Calculated properties

Q: What does DD-PBE0 give for Mg3CdO4 (P-43m) (on the lattice of Mg3ZnO4)?
A: The calculated smallest direct gap is 4.989 eV.

Task: estimate the N12 result for FrCs3Cl4 (Cmmm) (remark: doubtful).
Answer: hole mass (harmonic mean over directions) 1.991 m_e

Q: What does r²SCAN give for the calcium platinum gallium oxide Ca2PtGaO6 (No. 148) (under 16 GPa)?
A: The volume is 10.4 Å³/atom.

Measurements on unstrained BeO (P63mc) find a static permittivity of 6.4 (ceramic, 298 K).
Q: What does r²SCAN give for wurtzite BeO (P63mc) (+2% uniaxial strain along [1-100])?
A: The static dielectric constant is 7.1.

Task: estimate the Stillinger-Weber (force field) result for Cd5S2Te3 (No. 119).
Answer: volume 30.1 Å³/atom

Task: estimate the GGA-PBEsol result for the vanadium cobalt silicide V2CoSi2 (No. 71).
Answer: bulk modulus 211 GPa

Q: What does PBEsol+DMFT give for the Fe-Co compound Fe2Co (No. 164) (biaxial ε_∥ = -1.5%, (0001) plane)?
A: The largest lasting moment of a d shell in the paramagnet is 2.222 μB and the largest instantaneous moment of a d shell is 2.564 μB.

Task: estimate the PBEsol+SOC result for ReMoS3Te (No. 156).
Answer: density of states within about 0.2 eV of the Fermi level 0.387 states/eV per atom

Task: estimate the r²SCAN result for SbSO (No. 139) (remark: without LO-TO splitting).
Answer: highest zone-center phonon 522 cm-1

Task: estimate the WC result for the potassium zinc phosphide KZnP (No. 187).
Answer: calculated band gap 0.77 eV

Task: estimate the MACE-MPA-0 (machine-learned potential) result for the Nb-W compound NbW6 (No. 166).
Answer: formation energy -0.04 eV/atom

Q: What does SevenNet-l3i5 (machine-learned potential) give for the strontium silver oxide SrAgO2 (No. 123)?
A: The bulk modulus is 84 GPa.

Task: estimate the HISS result for Zr4CN (No. 119) (in the unit cell of Ti4CN).
Answer: calculated band gap 0.00 eV

Task: estimate the GGA-PBEsol result for the lead tungsten nitride Pb3W2N6 (No. 139) (in the unit cell of Ca3W2N6).
Answer: lowest optical phonon at the zone centre (negative if imaginary) 41.91 cm⁻¹

Q: What does r²SCAN give for the calcium niobium oxide CaNb2O6 (No. 12) ((001) plane strained biaxially by +1%, remaining dimensions unchanged)?
A: The mean distance to the nearest neighbour is 1.919 Å, the shortest distance from O to its first shell of neighbours is 1.806 Å and the longest distance from O to its first shell of neighbours is 2.232 Å.

Task: estimate the GGA-PBEsol result for the Ba-Cu-Au compound Ba2CuAu (No. 160).
Answer: volume 36.0 Å³/atom